Relaxed structures from a DFT study of the gas-phase addition Nb((CH3)3CN)(N(CH3)2)3 + SiH2Cl2 → Nb(SiH2ClNC(CH3)3)(N(CH3)2)3Cl

They can include metastable forms and fragments. Learned potentials proposed many of the starting structures.

A free molecule (10 C, 2 Cl, 29 H, 4 N, 1 Nb and 1 Si atoms, singlet), relaxed in ωB97X-D3(BJ):
47
pbc="F F F"
Nb 0.093 0.368 -0.933
C -0.572 0.307 3.127
H -1.321 0.053 3.894
H -0.801 1.311 2.742
H 0.413 0.339 3.616
C -0.601 -0.717 1.98
C -0.353 -2.134 2.524
H -0.343 -2.862 1.699
H 0.606 -2.212 3.058
H -1.149 -2.42 3.229
C -2.012 -0.697 1.372
H -2.133 -1.472 0.606
H -2.243 0.281 0.926
H -2.75 -0.886 2.167
N 0.444 -0.366 0.968
Si 2.078 -0.539 1.428
H 2.232 -0.734 2.888
H 2.949 0.596 1.064
Cl 2.974 -2.243 0.632
C -0.033 2.916 0.586
H 0.329 3.787 0.006
H -0.671 3.298 1.404
H 0.832 2.419 1.05
N -0.771 1.987 -0.247
C -2.011 2.534 -0.76
H -2.64 2.902 0.071
H -2.582 1.769 -1.303
H -1.824 3.362 -1.467
C 2.538 -0.62 -2.28
H 2.506 -0.234 -3.315
H 3.58 -0.854 -2.004
H 1.965 -1.554 -2.244
N 1.977 0.371 -1.376
C 2.709 1.624 -1.385
H 3.75 1.474 -1.051
H 2.243 2.36 -0.714
H 2.708 2.05 -2.405
C -0.395 -2.52 -1.352
H 0.541 -2.506 -0.777
H -0.203 -3.009 -2.325
H -1.118 -3.144 -0.793
N -0.915 -1.178 -1.541
C -2.178 -1.144 -2.249
H -2.056 -1.507 -3.285
H -2.927 -1.777 -1.737
H -2.568 -0.12 -2.31
Cl -0.296 1.343 -3.186

The reactants' complex (10 C, 2 Cl, 29 H, 4 N, 1 Nb and 1 Si atoms, singlet), relaxed in ωB97X-D3(BJ):
47
pbc="F F F"
Nb 0.053 0.098 0.646
C 0.296 -0.21 -3.317
H 0.471 0.094 -4.362
H -0.759 -0.505 -3.216
H 0.929 -1.086 -3.102
C 0.625 0.943 -2.359
C 2.101 1.344 -2.499
H 2.756 0.491 -2.262
H 2.343 2.167 -1.809
H 2.316 1.677 -3.526
C -0.292 2.144 -2.631
H -1.349 1.864 -2.505
H -0.148 2.515 -3.658
H -0.069 2.961 -1.927
N 0.399 0.506 -0.998
C -2.182 -1.526 1.884
H -3.105 -2.132 1.865
H -2.392 -0.625 2.479
H -1.397 -2.117 2.386
N -1.771 -1.157 0.522
C -1.567 -2.382 -0.265
H -1.141 -2.132 -1.245
H -0.875 -3.061 0.254
H -2.528 -2.908 -0.421
C 2.029 -2.223 0.061
H 1.799 -1.917 -0.968
H 3.116 -2.089 0.228
H 1.813 -3.306 0.156
N 1.251 -1.443 1
C 1.536 -1.793 2.378
H 0.943 -1.182 3.078
H 1.3 -2.855 2.589
H 2.601 -1.628 2.628
C 0.205 1.544 3.145
H 0.999 1.554 3.916
H -0.399 0.632 3.322
H -0.47 2.403 3.328
N 0.749 1.556 1.802
C 1.431 2.788 1.474
H 0.751 3.66 1.539
H 2.278 2.973 2.163
H 1.828 2.737 0.452
Cl -4.498 1.355 -1.252
Si -3.105 -0.047 -0.364
H -2.473 -0.361 -1.659
H -4.185 -0.867 0.239
Cl -2.212 1.545 0.812
